Computed values

formula	symmetry	case	functional	remark	result
(0 1 0)-oriented monoclinic Zr2PtGe surface	P2_1/m	7.8 Å film	r²SCAN	-	average nearest-neighbour interatomic distance 2.647 Å; slab thickness d between the centres of the outermost atoms 6.150 Å; shortest interatomic distance d_min 2.624 Å
(1 0 0)-oriented tetragonal Mg3Ge2 surface	P4_32_12	5.3 Å film	r²SCAN	doubtful	mean density of states in a window of roughly ±0.2 eV centred on EF 0.235 states/eV per atom
orthorhombic LaZn4	Cmcm	neutral V_Zn center (site 3 of 3), 30-atom cell	optB88-vdW	-	mean density of states in a window of roughly ±0.4 eV centred on EF 0.656 states/eV per atom
(1 0 0)-oriented monoclinic TiNb4 surface	C2/m	20.2 Å film	optB88-vdW	-	mean density of states in a window of roughly ±0.2 eV centred on EF 1.489 states/eV per atom